Computed values

Compound; Symmetry; Functional; Rate of change of the band gap with pressure [meV/GPa]; Calculated bandgap volume deformation potential α_V [eV]; Calculated hydrostatic deformation potential of the lowest direct gap (dE/d ln V) [eV]; Bulk modulus [GPa]
HgAg2GeTe3S; Cm; r2SCAN+rVV10; 77.0; -2.94; -2.94; 38.2
Al2Ca2O5; Fmmm; r2SCAN; 20.3; -2.93; -2.93; 144